Crystal & Symmetry & Functional & Result \\
\hline
Au$_{6}$Zn$_{2}$Al & C2/m & r2SCAN & average imaginary part of the interband relative permittivity (800–2500 nm) 46 \\
La$_{3}$MgIn & Cmcm & r2SCAN & DOS(E$_{F}$) 0.72 per eV per atom \\
KU2Se6 & Immm & r2SCAN+rVV10 & formation enthalpy -1.36 eV per atom \\
CoFeN$_{2}$ & R3m & r2SCAN & R at λ = 450 nm 51 %; R at λ = 550 nm 55 %; R at λ = 633 nm 55 %; R at λ = 650 nm 55 % \\
Tl$_{2}$NpCl$_{6}$ & P2$_{1}$/c & HSE06 & calculated E$_{gap}$ 3.34 eV \\
Cr2GaC & P63/mmc & r2SCAN & net magnetic moment μ 0.00 μB per atom \\
C$_{20}$H$_{14}$Br$_{2}$O$_{2}$ & P$\bar{1}$ & r2SCAN+rVV10 & hull distance 231 meV per atom; atomisation energy per atom 5.20 eV per atom; density 1.84 g/cc \\
C$_{20}$H$_{24}$N$_{2}$O$_{14}$Rb$_{2}$ & P$\bar{1}$ & r2SCAN+rVV10 & C44 6.4 GPa; C55 10.8 GPa; C66 4.1 GPa; C14 -0.2 GPa; C15 -5.6 GPa; C16 4.8 GPa \\
Ba$_{3}$Pd$_{3}$Zn & C2/m & r2SCAN & electric field gradient V$_{zz}$ at Zn 2.75 ×10²¹ V/m²; electric field gradient asymmetry η at the zinc nucleus 0.36; Zn quadrupolar coupling magnitude 8.11 MHz; highest Zn NQR frequency 2.38 MHz \\
ZnGeO3 & C2/c & r2SCAN & C46 23.3 GPa \\
SrSiTeO$_{6}$ & P312 & r2SCAN & m$_{e}$* 0.57 m_e \\
CsBrCl & I4/mmm & HSE06 & calculated minimum direct band gap 3.30 eV; calculated fundamental gap including spin–orbit effects 3.29 eV \\
tin niobate & C2/c & r2SCAN & effective electron mass in the b direction 1.8 m_e; effective electron mass at 34° to the ab-plane normal 2.1 m_e; electron effective mass at 34° from the a axis 4.7 m_e \\
Tl3CdNp2O9 & P-3m1 & r2SCAN & hull distance 71 meV per atom; atomisation energy per atom 4.80 eV per atom; density 9.43 g/cc; formation energy with SOC -2.028 eV per atom \\
laurionite-type barium hydroxide iodide & - & r2SCAN+rVV10 & Pugh's ductility index (B/G) 2.09; speed of sound (longitudinal) 2.94 km/s; transverse speed of sound 1.59 km/s; average sound velocity 1.77 km/s; θ$_{Debye}$ 182 K; amorphous limit of the lattice thermal conductivity 0.40 W/(m K) \\
Na$_{3}$Ba$_{2}$EuBiSb$_{2}$ & Amm2 & r2SCAN+rVV10 & Eu quadrupolar coupling magnitude 228 MHz; highest Eu NQR frequency 68.4 MHz; electric field gradient V$_{zz}$ at Bi -10.6 ×10²¹ V/m²; electric field gradient asymmetry η at the bismuth nucleus 0.19; Bi quadrupolar coupling magnitude 108 MHz; highest Bi NQR frequency 18.0 MHz \\
YSc$_{3}$Ir$_{4}$ & P4/mmm & r2SCAN & DOS(E$_{F}$) 0.29 per eV per atom \\
BaCuSbSe$_{3}$ & Pbam & r2SCAN+rVV10 & electric field gradient V$_{zz}$ at Cu 2.10 ×10²¹ V/m²; electric field gradient asymmetry η at the copper nucleus 0.50; Cu quadrupolar coupling magnitude 11.2 MHz; highest Cu NQR frequency 5.82 MHz \\
La$_{2}$Co$_{2}$Zn$_{3}$ & C2/m & r2SCAN & net magnetic moment μ 0.00 μB per atom \\
RbNaY$_{2}$F$_{8}$ & Pmmm & HSE06 & calculated E$_{gap}$ 8.61 eV \\
Li3FeF6 & Pna21 & r2SCAN+U & nearest-neighbour Li–F distance 1.86 Å; nearest-neighbour Fe–F distance 1.91 Å \\
CaRhAs & P-62m & r2SCAN & volume per atom 18.4 Å^3/atom \\
C$_{14}$H$_{16}$MnN$_{2}$O$_{6}$ & P2$_{1}$/c & r2SCAN+rVV10 & net magnetic moment μ 0.13 μB per atom \\
NaPuSn$_{2}$Br$_{8}$ & P$\bar{1}$ & r2SCAN+rVV10 & local magnetic moment on Pu 4.81 μ_B \\